DFT results

ordered SnAs₀.₅P₀.₅ in #123
functional: LDA
remark: doubtful: it includes the strain energy of another functional's geometry
alloy formation enthalpy from the Fm-3m parent compounds SnP and SnAs: 13.73 meV atom⁻¹